Q: What does PBEsol+SOC give for gallium on the tin site (next to 2 Au, 3 Cu and 6 U) in hexagonal Au1 Cu1 Sn2 U2 in P-6m2, no. 187 (25% Ga doping)?
A: The DOS within ~0.4 eV of E$_F$ is 1.563 states/eV per atom, the net spin magnetisation per cell is 8.654 Bohr magnetons, the maximum atom-resolved spin moment is 1.996 Bohr magnetons and the max. abs. orbital moment on a single atom is 1.070 Bohr magnetons.

Task: estimate the DFT (PBEsol) result for lanthanum on the niobium site in β-diniobium carbide (5.56% La doping).
Answer: DOS within ~0.4 eV of E$_F$ 0.574 states/eV per atom

Q: What does optB88-vdW give for Br substituting for Se (site 2 of 6) in HfZr3Se6Te2 in P3m1 (1 in 18)?
A: The DOS within ~0.4 eV of E$_F$ is 0.267 states/eV per atom.

Task: estimate the r2SCAN+rVV10 result for rhombohedral Cr1 Cu2 S8 Ti3 in R-3m, no. 166 (remark: not the ground state).
Answer: DOS within ~0.4 eV of E$_F$ 0.367 states/eV per atom and maximum atom-resolved spin moment 2.784 Bohr magnetons

Task: estimate the r2SCAN+SOC result for Sc6GeAs2Te3 in P-1.
Answer: DOS within ~0.4 eV of E$_F$ 0.382 states/eV per atom

Q: What does r2SCAN meta-GGA give for a neutral Ge vacancy (9-fold site) in Sr2PdGe2 in C2/m (30-atom cell)?
A: The DOS within ~0.4 eV of E$_F$ is 0.496 states/eV per atom.

Q: What does HSE06 hybrid DFT give for neutral antisite nickel on the tantalum sublattice in cubic Ni5 Ta1 in F-43m, no. 216 (24-atom supercell)?
A: The DOS within ~0.4 eV of E$_F$ is 0.370 states/eV per atom and the spin polarization near E$_F$ is 0.22 %.

Task: estimate the r2SCAN meta-GGA result for manganese on the cobalt site in hexagonal tricobalt nitride (1 of 18 replaced).
Answer: DOS within ~0.4 eV of E$_F$ 0.813 states/eV per atom, spin polarization near E$_F$ -58.98 %, net spin magnetisation per cell 24.6 Bohr magnetons and maximum atom-resolved spin moment 3.187 Bohr magnetons

Task: estimate the vdW-DF-C09 result for Y6Rh5Ga in Immm.
Answer: DOS within ~0.4 eV of E$_F$ 0.564 states/eV per atom

Task: estimate the r2SCAN+SOC result for a neutral Ca interstitial in Ca9In4N in P-1 (28-atom cell).
Answer: DOS within ~0.4 eV of E$_F$ 0.679 states/eV per atom

Task: estimate the SG4 result for a neutral vacancy on the rhodium sublattice (12-fold site) in tetragonal P1 Rh5 Zr1 in P4/mmm, no. 123 (28-atom supercell).
Answer: DOS within ~0.4 eV of E$_F$ 0.810 states/eV per atom

Task: estimate the DFT (PBEsol) result for cubic Ga12 Pt1 Tb4 in Im-3m, no. 229.
Answer: DOS within ~0.4 eV of E$_F$ 1.567 states/eV per atom, spin polarization near E$_F$ -84.58 % and maximum atom-resolved spin moment 5.894 Bohr magnetons

Q: What does DFT (PBEsol) give for neutral antisite bismuth on the calcium sublattice in tetragonal Bi6 Ca1 Sr1 in P4/mmm, no. 123 (32-atom supercell) (remark: doubtful)?
A: The DOS within ~0.4 eV of E$_F$ is 0.576 states/eV per atom.

Q: What does N12 give for monoclinic Nb2 Pt3 in C2/m, no. 12?
A: The DOS within ~0.4 eV of E$_F$ is 0.668 states/eV per atom.

Task: estimate the r2SCAN meta-GGA result for neutral antisite zinc on the magnesium sublattice in cubic La2 Mg1 Zn1 in Fm-3m, no. 225 (32-atom supercell).
Answer: DOS within ~0.4 eV of E$_F$ 0.934 states/eV per atom

Q: What does r2SCAN meta-GGA give for Sn substituting for In in AgInSe2 in R-3m (1 in 7)?
A: The DOS within ~0.4 eV of E$_F$ is 0.185 states/eV per atom.

Task: estimate the r2SCAN meta-GGA result for tantalum on the hafnium site (6-fold site) in monoclinic Hf10 Sb4 Sn1 V1 in C2, no. 5 (1 of 20 replaced).
Answer: DOS within ~0.4 eV of E$_F$ 0.714 states/eV per atom

Task: estimate the SOGGA result for neutral antisite copper on the platinum sublattice (site 2 of 3) in orthorhombic Cu6 Pt5 Zn1 in Immm, no. 71 (36-atom supercell) (remark: doubtful: the average over energy may be far from the value at the Fermi level itself, and can even change the other way).
Answer: DOS within ~0.4 eV of E$_F$ 0.606 states/eV per atom

Q: What does HSE06 hybrid DFT give for Ru2Si in Pnma?
A: The DOS within ~0.4 eV of E$_F$ is 0.517 states/eV per atom.

Q: What does DFT (PBEsol) give for lead on the aluminum site (6-fold site) in monoclinic Ag2 Al7 Y3 in C2/m, no. 12 (1 of 21 replaced)?
A: The DOS within ~0.4 eV of E$_F$ is 0.350 states/eV per atom.

Task: estimate the r2SCAN meta-GGA result for monoclinic C3 Ge7 Si4 in Cm, no. 8.
Answer: DOS within ~0.4 eV of E$_F$ 0.072 states/eV per atom

Task: estimate the HSE12s result for Ni2CuSb in Fm-3m.
Answer: DOS within ~0.4 eV of E$_F$ 0.316 states/eV per atom

Task: estimate the r2SCAN meta-GGA result for a neutral vacancy on the iridium sublattice in orthorhombic In3 Ir1 in Cmcm, no. 63 (24-atom supercell).
Answer: DOS within ~0.4 eV of E$_F$ 0.342 states/eV per atom

Q: What does rev-vdW-DF2 give for a neutral platinum self-interstitial in tetragonal Pt1 Si1 Zr4 in P4/mcc, no. 124 (24-atom supercell)?
A: The DOS within ~0.4 eV of E$_F$ is 0.934 states/eV per atom.

Q: What does r2SCAN+rVV10 give for neutral antisite aluminum on the niobium sublattice in hexagonal Al3 Nb2 Ni1 in P6$_3$/mmc, no. 194 (36-atom supercell)?
A: The DOS within ~0.4 eV of E$_F$ is 0.481 states/eV per atom.

Q: What does DFT (PBEsol) give for Ti5Ta2Nb in Fmm2?
A: The DOS within ~0.4 eV of E$_F$ is 1.425 states/eV per atom.

Task: estimate the DFT (PBEsol) result for ZnW17N18 in R3m (remark: doubtful: the average over energy may be far from the value at the Fermi level itself, and can even change the other way).
Answer: DOS within ~0.4 eV of E$_F$ 0.463 states/eV per atom

Q: What does HSE12s give for a neutral vacancy on the strontium sublattice in tetragonal Sr1 Y3 Zn4 in P4/mmm, no. 123 (32-atom supercell)?
A: The DOS within ~0.4 eV of E$_F$ is 0.647 states/eV per atom.

Q: What does HSE06 hybrid DFT give for trigonal Pd12 Ti1 Zr3 in P-3m1, no. 164?
A: The DOS within ~0.4 eV of E$_F$ is 0.187 states/eV per atom and the enthalpy of mixing ΔH$_{mix}$ from the P63/mmc end members TiPd$_3$ and ZrPd$_3$ is 5.841 meV/atom.

Task: estimate the r2SCAN+D3(BJ)-ATM result for cubic zirconium nitride.
Answer: DOS within ~0.4 eV of E$_F$ 0.319 states/eV per atom

Task: estimate the DFT-LDA result for Ti2MnTe6 in P-3m1.
Answer: DOS within ~0.4 eV of E$_F$ 0.586 states/eV per atom, spin polarization near E$_F$ 6.91 % and maximum atom-resolved spin moment 3.518 Bohr magnetons

Task: estimate the vdW-DF3-opt2 result for copper on the indium site in rock-salt indium monotelluride (1 of 16 replaced).
Answer: DOS within ~0.4 eV of E$_F$ 0.413 states/eV per atom